short-circuited TiN(111)/HfO$_2$(001)/TiN(111) capacitor with a polar Pca2_1 film and Ti-terminated electrodes, 8 cation planes thick, rock-salt TiN strained to fit the film, abrupt single-domain model, polarization counted from cubic fluorite, with 1/2 O removed and 1/2 N added for each outermost cation at its top interface, polarized toward the top interface, at the interface that the polarization points away from | r2SCAN+rVV10 (remark: not checked against measurements) | surface density of contacts between the film's O and the electrode's Ti: 22.9 per nm² | minimum d(O–Ti) across the interface (film O, electrode Ti): 2.06 Å | ⟨d⟩ of O(film)–Ti(electrode) contacts: 2.16 Å | surface density of contacts between the film's Hf and the electrode's Ti: 28.0 per nm² | minimum d(Hf–Ti) across the interface (film Hf, electrode Ti): 2.90 Å | ⟨d⟩ of Hf(film)–Ti(electrode) contacts: 3.44 Å